Calculated properties

Task: estimate the r²SCAN+rVV10 result for the Ba4P2O (101) surface [I4/mmm] (terminated by Ba over P, from the bulk band edges).
Answer: ionization potential 2.21 eV

Task: estimate the r²SCAN with HSE06 band edges result for Hf on Y's site in YCoO3 [Pnma] (in equilibrium with the phases into which the crystal would decompose).
Answer: formation energy with the Fermi level at midgap 0.20 eV

Task: estimate the DFT-r2SCAN result for the (100) surface of La21Mn8C12Bi7 [Fm-3m] (ending in 2 C over 4 La).
Answer: work function φ 2.73 eV

Q: What does DFT-HSE06 give for S_Si-F_i in Si?
A: The binding energy E_b for (S_Si-F_i)• from S_Si× + F_i• (energy released on pairing) is 1.95 eV and the binding energy E_b for (S_Si-F_i)× from S_Si• + F_i′ (energy released on pairing) is 1.58 eV.

Q: What does DFT-r2SCAN give for Sr2CoScAsO3 [P4/nmm]?
A: The magnetic moment per atom is 0.07 μB per atom.

Task: estimate the DD-RSH-CAM result for a H_i center in Li8N2Se [I41md].
Answer: (+/-) charge transition level above the VBM 2.95 eV and (+/-) charge transition level below the CBM 0.78 eV

Q: What does DFT-r2SCAN give for the (001) surface of K2Pd3S4 [Fddd] (ending in K over 2 S)?
A: The shift of the outer K atoms toward the vacuum, relative to the slab midplane is -0.07 Å.

Q: What does DFT-r2SCAN give for the ZnTaO3 (010) surface [P-1] (terminated by Ta over a half layer of O and Zn)?
A: The surface formation energy is 0.85 J m-2.